With harmonic transition-state theory on r²SCAN+rVV10//rev-vdW-DF2, we obtain for the elementary step IrH(PF3)3* → IrH(PF3)2* + PF3* on IrAl(110) with mixed Al/Ir termination (remark: the same calculation in rev-vdW-DF2 missed its lab check on barriers; the barrier may be too low, as DFT didn't follow the whole path) a log10 of the forward rate constant in s⁻¹ (200 °C) of 2.1, a log10 of the forward rate constant in s⁻¹ (300 °C) of 4.1, a log10 of the forward rate constant in s⁻¹ (400 °C) of 5.5 and a log10 of the backward rate constant in s⁻¹ (300 °C, per site at unit coverages) of -3.7.
Calculations on the etch step *GaCl + *N + HF(g) + HF(g) → *GaCl-F + *N-H + HF(g) (HF splitting its H-F bond over GaCl and N, with a second HF as the proton's relay) on GaN(0001), with three Cl for every four top Ga atoms (N site with initial N–Ga bond lengths of 1.93, 1.94, 1.95 and 1.98 Å, cell area 1.05 nm²) with ωB97M-V//r²SCAN+rVV10 (remark: not checked against measurements; a higher saddle may lie on the way; other bonds change too; the polar slab has an unscreened field; the saddle covers only a later part of the step) yield an activation barrier (from the adsorbed state) of 1.89 eV, a transition-state energy (relative to the separated reactants) of 0.92 eV and an overall barrier (largest rise from any state to a later one, desorption included) of 1.89 eV.